First-principles data

| Compound | System | Functional | Shortest Mn-Al distance [Å] | Shortest Mn-Sc distance [Å] | Bader charge of the Mn solute [e] | Expansion normal to the boundary, relative to the clean one [Å] | Magnetic moment of the Mn solute [μB] |
|---|---|---|---|---|---|---|---|
| Mn replacing Sc at the Σ = 11 (113)[1-10] symmetrical tilt grain boundary in Cu3Au-type Al3Sc | 1.81 solute atoms per nm² | DFT-r2SCAN | 2.64 | 2.91 | -0.29 | -0.11 | 3.47 |